Calculated properties

| compound | space group | theory | harmonic average of the effective mass of holes over crystal directions [m₀] | largest single-site spin moment (m_max) [μB] |
|---|---|---|---|---|
| NaY2FeO6 | R-3 | mBJ | 1.165 | 2.475 |